Computed values

- NbReSe$_{4}$ (P-6m2, No. 187), using the NbReS$_{4}$ cell parameters: DFT (LDA) density of states within about 0.2 eV of the Fermi level 0.670 states/eV per atom
- CoCu$_{2}$ (I4/mmm, No. 139), [001], [100] shear strain component = +2.4%: DFT-PBEsol density of states within about 0.2 eV of the Fermi level 0.824 states/eV per atom, mean Fermi velocity 3.532 10⁵ m/s, spin polarisation near the Fermi level -61.70 %, largest spin moment on one atom 1.574 μB, energy relative to the unstrained cell 2.127 meV/atom, shear stress 2.538 GPa
- InGaSe2 (R3m): PET-MAD-S 1.6+D3(BJ) (machine-learned potential) volume 27 Å³ per atom
- Sc6Y2CN (Fm-3m): PET-OMat-S (machine-learned potential) (remark: without LO-TO splitting) top optical phonon 291 cm⁻¹
- Hf$_{4}$CoCu (C2/m, No. 12), -0.75% [010] uniaxial strain: DFT-PBE lattice constant a 11.31 Å, lattice constant b 3.156 Å, lattice constant c 6.388 Å, density 12.71 g/cm³, mean distance to the nearest neighbour 2.779 Å, shortest distance from Cu to its first shell of neighbours 2.809 Å
- WSTe (R3m, No. 160): HSE06@PBE calculated band gap 0.9 eV
- TiO$_{2}$ (Pnma, No. 62): HSE03 calculated band gap 4.4 eV [observed: TiO2 (phase not stated): band gap 3.0 eV (298 K)]
- rhombohedral graphite (C) (R-3m, No. 166), relaxed from R-3m polymorph 1: rev-vdW-DF2 density 2.299 g/cm³, mean distance to the nearest neighbour 1.423 Å, lattice constant a 2.465 Å, lattice constant c 9.892 Å, shortest distance from C to another atom 1.423 Å [observed: a = 2.461, c = 10.064 Å (graphite β, rhombohedral, 298 K); C (phase not stated): density 2.25 g/cm³]
- ZnSiO$_{3}$ (C2/m, No. 12): DFT-PBE elastic Debye temperature 551.3 K
- SnMoS4 (P-6m2), -1.2% biaxial strain in the (0001) plane: r2SCAN+rVV10 volume 20 Å³ per atom
- rock-salt CdS (Fm-3m), +4.5% biaxial strain in the (001) plane: DFT-PBEsol lowest optical phonon at the zone centre (negative if imaginary) -32.74 cm⁻¹
- Pb2AlTaO6 (P4/mmm), -1% biaxial strain in the (001) plane: DFT-PBEsol calculated smallest direct gap 1.619 eV
- InGaSe3, sheet, +1% uniaxial strain in its plane, at right angles to a shortest lattice vector: DFT (LDA) (remark: doubtful) ionization potential 6.4 eV
- Ge3N4 (P31c): DFT-r2SCAN volume 12 Å³ per atom
- MnP-type FeP (Pnma), +4.5% shear strain between [100] and [001]: DFT-PBEsol net moment 0.0 μB per atom
- WReS$_{2}$Se$_{2}$ (Pm, No. 6): DFT-PBE calculated band gap 0.0 eV
- HfTi3Si4 (Pmmm): DFT-PBEsol volume 15 Å³ per atom
- ordered Cd$_{0.25}$Zn$_{0.75}$S$_{0.5}$Te$_{0.5}$ (Cmm2, No. 35), +2% biaxial strain parallel to (010), zero out-of-plane strain: HSE06@PBE calculated band gap 1.5 eV
- WPtS4 (P-6m2), -1% biaxial strain in the (0001) plane: PBE+D3(BJ) strain normal to the (0001) plane 0.667 %
- Ca2CoAg (P4/mmm): DFT-PBEsol lattice constant a 3.441 Å, lattice constant c 7.212 Å, density 4.801 g/cm³, mean distance to the nearest neighbour 2.978 Å
- Al2AsSb (R3m), +1% biaxial strain in the (0001) plane: DFT-PBEsol volume 26 Å³ per atom
- Mn5Ir4Pd11B (P4/mmm): DFT-PBE energy of formation -0.1 eV per atom
- Sr$_{2}$ZrSnO$_{6}$ (P4/mmm, No. 123): HSE06@PBE calculated smallest direct gap 4.405 eV
- ordered Sn$_{0.5}$Si$_{0.5}$O$_{2}$ (P2$_{1}$/c, No. 14), pressurized to 8 GPa: DFT-PBEsol static permittivity 14
- KAgAlF$_{5}$ (Pmmm, No. 47), [001], [100] shear strain component = +2.25%: PBE+D3 mean electron mass 0.68 electron masses
- spinel CdGa2O4 (Fd-3m): DFT (LDA) volume 11 Å³ per atom
- MnZnCl$_{2}$Br$_{2}$ (C2/m, No. 12), using the MnNiCl$_{2}$Br$_{2}$ cell parameters: rVV10 largest spin moment on one atom 4.309 μB
- YReOs$_{2}$Si$_{2}$ (Cmmm, No. 65): optB88-vdW volume 17 Å³ per atom
- ordered Cd$_{0.5}$Zn$_{0.5}$Se$_{0.75}$Te$_{0.25}$ (Cm, No. 8), under biaxial strain of -1.5% in the (001) plane: DFT-PBEsol volume 26 Å³ per atom
- B$_{4}$N$_{3}$P (P-6m2, No. 187): PET-OMat-S+D3(BJ) (machine-learned potential) lowest optical phonon at the zone centre (negative if imaginary) -476.0 cm⁻¹
- NbReS$_{2}$Se$_{2}$ (R3m, No. 160), under biaxial strain of +2% in the (0001) plane: PBE+D3(BJ) (remark: doubtful: the average over energy may be far from the value at the Fermi level itself, and can even change the other way) density of states within about 0.2 eV of the Fermi level 0.654 states/eV per atom
- GaAl2B2As5 (Imm2), -3% uniaxial strain along [100]: DFT-PBEsol (remark: doubtful: the gap is so narrow that the bands may be crossed or inverted) calculated band gap 0.1 eV